Task: estimate the BLYP result for a neutral calcium monovacancy in CaNb₂O₆ (C2/m) (36-atom host supercell).
Answer: net spin magnetic moment per cell 1.999 μB and maximum spin magnetic moment on a single atom 0.209 μB